| compound | symmetry | method | result |
|---|---|---|---|
| ZnCoGe2O6 | P2_1/c, #14 | r2SCAN+U | electron density of states mass 0.33 m_e; effective density of conduction states at 300 K 4.8e+18 per cm³; distance to the next conduction band of its spin 1.32 eV; hole mass 15 m_e; hole density of states mass 8.5 m_e; effective density of valence states at 300 K 6.2e+20 per cm³ |
| PbFeIO6 | P312 | DFT-r2SCAN | elastic constant (C11) 205 GPa; elastic constant (C12) 108 GPa; elastic constant (C13) 59.4 GPa; elastic constant (C33) 109 GPa; elastic constant (C44) 39.8 GPa; elastic constant (C15) -16.7 GPa |
| Cs2LiAsS4 | Cmc21 | r2SCAN+rVV10 | volume 29.5 Å³ per atom |
| Rb6ZnCoO5 | Cm | r2SCAN+U | electrons per atom (filled shells, O 2p) 5.3; band centre from the valence band top (filled shells, O 2p) -1.84 eV |